Calculated properties

ReAlSi in Cmcm
functional: r²SCAN
formation energy per atom: -0.47 eV atom⁻¹

orthorhombic ordered ZrNI₀.₅Cl₀.₅ in Pmmn, No. 59
functional: r²SCAN+rVV10
formation energy per atom: -1.89 eV atom⁻¹

monoclinic Zn₂(NH₂)F₃ in Cm, No. 8
functional: HSE
formation energy per atom: -1.56 eV atom⁻¹

α′-digallium trisulfide in Cc, No. 9
functional: r²SCAN
formation energy per atom: -0.81 eV atom⁻¹
expt.: formation enthalpy = -122.8 kcal/mol (298 K)

tetragonal boron thiophosphate (BPS₄) in I-4, No. 82
functional: r²SCAN
formation energy per atom: -0.35 eV atom⁻¹

cubic AuBe in Pm-3m, No. 221
functional: r²SCAN
formation energy per atom: -0.10 eV atom⁻¹

monoclinic CsSc₅Te₈ in C2/m, No. 12, no spin
functional: r²SCAN+rVV10
formation energy per atom: -1.49 eV atom⁻¹

tetragonal Nb₃Re in P4/mmm, No. 123
functional: r²SCAN
formation energy per atom: -0.21 eV atom⁻¹

monoclinic KBeBr₂Cl in C2/m, No. 12
functional: r²SCAN+rVV10
formation energy per atom: -1.66 eV atom⁻¹

triclinic LiMo₃Te₃I in P-1, No. 2, no spin
functional: r²SCAN+D4
formation energy per atom: -0.46 eV atom⁻¹

AlB2P3O12 in P1
functional: r²SCAN
formation energy per atom: -2.57 eV atom⁻¹

orthorhombic CaGa₂Br₅Cl in P2₁2₁2₁, No. 19
functional: r²SCAN+rVV10
formation energy per atom: -1.40 eV atom⁻¹